Computed values

| crystal | space group | system | method | result |
|---|---|---|---|---|
| rhombohedral CaLaTeSe | R3m, rhombohedral | - | PBEsol | bulk resistivity × MFP, directional mean 21.85 10⁻¹⁶ Ω m²; resistivity–mean free path product in the basal plane 20.12 10⁻¹⁶ Ω m²; bulk resistivity × MFP, c direction 26.40 10⁻¹⁶ Ω m²; Poisson's ratio (Voigt–Reuss–Hill average) 0.271; polycrystalline longitudinal elastic wave velocity vl 4.149 km/s; polycrystalline shear wave velocity 2.325 km/s |
| tetragonal ZnGa2GeN4 | I-42m, tetragonal | (001) biaxial strain, ε = +3% | r2SCAN | strain component in the direction normal to (001) -3.445 % |
| cubic strontium lutetium oxide | Fd-3m, cubic | lattice fixed to that of CaLu2O4 | AM05 | calculated energy gap 3.5 eV |
| rhombohedral MgSc2HfO6 | R3, rhombohedral | - | r2SCAN0 | cell volume per atom 11 A^3/atom |
| CdHgZn2Se4 | I-4 | - | GAM | calculated energy gap 0.4 eV |
| Hf2PtSSe5 | P3m1 | - | rVV10 | bulk modulus K 39 GPa |
| tetragonal BaYO2Cl | P4mm, tetragonal | - | PET-MAD-S 1.6+D3(BJ) (machine-learned potential) | cell volume per atom 23 A^3/atom |
| tetragonal Na2InGaSe4 | I-4, tetragonal | P = 0.5 GPa | PBEsol | cell volume per atom 27 A^3/atom |
| Ga7AlS8 | P3m1 | - | r2SCAN+D3(BJ) | hole eff. mass (directional harmonic avg.) 0.617 m_0 |
| Ti3N2 | R3m | - | PBEsol | calculated energy gap 0.0 eV |
| AlAsO4 | P3121 | +1.5% biaxial strain in the (0001) plane, other dimensions held | HSE06 | calculated energy gap 6.2 eV |
| stannite-type Cu2HgSiTe4 | - | ε = +1.6% along [100], all other strain components zero | PBEsol | min. optical phonon freq. at Γ (imag. as negative) 36.69 cm^-1 |